Computed values

| Crystal | Space group | Case | Functional | Result |
|---|---|---|---|---|
| Na2Sn3S4 | R-3m | - | r2SCAN+rVV10 | volume 23.6 Å3/atom |
| Na2CoSn5 | C2 | double counting: fixed, bands: pbesol, kelvin: 600 | PBEsol+DMFT at 600 K with a fixed double counting | relative DMFT spectral weight of the magnetic ions at the poorer gap edge (taken as 0 for no gap or a gap set by a wide band) 0.00 % |
| CuNb$_5$B$_3$ | #6 | - | r2SCAN | volume 13.0 Å3/atom |
| Ni$_4$FeSiTe$_2$ | #160 | - | r2SCAN | energy lowering from the most stable collinear to a spiral spin structure 0.0 meV per magnetic atom; twist rate of the spin spiral 0 ° per nm; deviation from collinearity of the nearest mutually rotated spins in the spin spiral 0.00 degrees |
| 2H-CrS2 | P63/mmc | - | r2SCAN | density 3.59 g/cc; signed distance to the hull of all other phases (positive above) 190 meV per atom; cohesion energy 3.80 eV atom⁻¹ |
| Sc2O2(SeO3) | P-1 | - | r2SCAN+rVV10 | formation energy per atom -2.73 eV atom⁻¹ |
| TiCrPt$_2$O$_6$ | #2 | - | r2SCAN+U | volume 10.8 Å3/atom |
| tungsten(V) oxide (W$_2$O$_5$) | #15 | - | r2SCAN+U | net magnetization 0.00 Bohr magnetons per atom |